DFT results

With HSE06 ΔSCF on r2SCAN+rVV10 geometries, we obtain for an F atom (bonded to B; accepting 2 H bonds from O; one of 3 alike) of intact adsorbed BF3 on hydroxylated α-Al2O3(0001) surface with 15.3 bridging OH groups per nm² (surface coverage 0.73 nm⁻²) (remark: its lab check passed, but had no case like this) a core-level F 1s binding energy (from the vacuum level of the adsorbate-free surface, calibrated to one measured line) of 690.50 eV.
With PBEsol ΔSCF on r2SCAN+rVV10 geometries, we obtain for an F atom (in CHF; bonded to C) of reacted CF2 (split into CHF (with H from the slab, on O) and F (on Hf)) on surface-hydroxylated m-HfO2(-111) (2.3 OH_t and 2.3 OH_br per nm²) (surface coverage 0.76 nm⁻²) (remark: its lab check passed, but had no case like this; other products may be lower; less sure, as electrons probably drifted into a level that the hole pulls down) a core-level F 1s binding energy (from the vacuum level of the adsorbate-free surface, calibrated to one measured line) of 693.52 eV.